compound; symmetry; system; theory; electron affinity [eV]; experimental value
ZrO2; P42/nmc; (100) surface, 3.6 Å film; HSE06@PBE; 1.9; ZrO2 (phase not stated): electron affinity = 2.4 eV
zincblende indium antimonide; -; (110)-oriented surface, 11.7 Å film; r²SCAN+rVV10; 4.0; electron affinity = 4.59 eV (single crystal, (110) face, photoelectric threshold minus gap)